First-principles data

polar orthorhombic hafnium dioxide (space group Pca2$_1$), Cr$_{i}$ defect by r2SCAN meta-GGA (remark: this charge state isn't settled) → minimum Cr–O interatomic distance in charge state +6 1.74 Å
ZrO2 (space group P42/nmc), interstitial Cr by HSE06 hybrid DFT → minimum Cr–O interatomic distance in charge state +5 1.78 Å, minimum Cr–O interatomic distance in charge state +4 1.79 Å, minimum Cr–O interatomic distance in charge state +3 1.93 Å, minimum Cr–O interatomic distance in charge state +2 1.95 Å, minimum Cr–O interatomic distance in charge state +1 2.03 Å, minimum Cr–O interatomic distance in charge state 0 2.03 Å